When a two-dimensional (2D) nanosheet of WTeSe (constrained to the WTeS lattice) is calculated with GGA-PBEsol, the frequency of the lowest Γ-point optical mode (negative values denote imaginary frequencies) is 86.61 1/cm. We ran SevenNet-l3i5 (machine-learned potential) on Ag3Zn (Pm-3m) and found that its frequency of the lowest Γ-point optical mode (negative values denote imaginary frequencies) is 78.77 1/cm. We ran Stillinger-Weber (force field) on HgZnSSe (P3m1, No. 156) (+1.6% (0001) biaxial strain, out-of-plane dimension fixed) and found that its frequency of the lowest Γ-point optical mode (negative values denote imaginary frequencies) is 39.21 1/cm. When a two-dimensional (2D) nanosheet of Al₂BN₃ (biaxial in-plane strain ε = +1%) is calculated with PBE+D3, the frequency of the lowest Γ-point optical mode (negative values denote imaginary frequencies) is 208.1 1/cm.